DFT results

r2SCAN gives polar orthorhombic HfO2 (space group 29) with cation-site Mn at 3.12% and compensating O vacancies on 1.56% of the O sublattice (σ = 0, one Hf31MnO63 SQS supercell, coherent polarization reversal with polar/spacer layer exchange) (remark: not checked against measurements) an energy difference between the reversed and initial states at fixed dopant positions of 15.8 meV per formula unit and a spontaneous polarisation along c, taken as half the switched charge of 49.3 μC cm⁻².
r2SCAN+rVV10 gives polar orthorhombic HfO2 whose cation sites are 6.25% Y and 3.12% Ce, with 1.56% of the O sites vacant to compensate (σ = 0, one Hf29Y2CeO63 SQS supercell, coherent polarization reversal with polar/spacer layer exchange) (remark: not checked against measurements) an energy difference between the reversed and initial states at fixed dopant positions of 21.2 meV per formula unit and a spontaneous polarisation along c, taken as half the switched charge of 46.6 μC cm⁻².